Computed values

Ni₅Ba₆O₁₅ (R32, no. 155), Al_Ni defect (site 3 of 3), 1 in every 5 substituted
functional: vdW-DF
net μ_spin per cell: 3 μB
highest spin magnetic moment among all atomic sites: 1.722 μB

Al₆CuIr (P4/mmm, no. 123), neutral Al_Ir defect, relative to the pure elements, supercell of 32 atoms
functional: r²SCAN+rVV10
formation energy: 1.82 eV

BiAuSr(110) (F4̄3m, no. 216), 5.0 Å thick film
functional: HSE06 hybrid DFT
remark: doubtful: it includes the strain energy of another functional's geometry
surface formation energy: 0.54 J/m2

Mg3Rh3In (R-3m), Ir substituting for Rh, 1 in 12
functional: r2SCAN meta-GGA
mean density of states in a window of roughly ±0.4 eV centred on EF: 0.285 states/eV per atom